CuAgAl2STe3 [P1] / rMS-RPBEl (remark: doubtful: it includes the strain energy of another functional's geometry) / formation energy referenced to the C2 phases of Cu2Al2STe3 and Ag2Al2STe3 7.360 meV atom⁻¹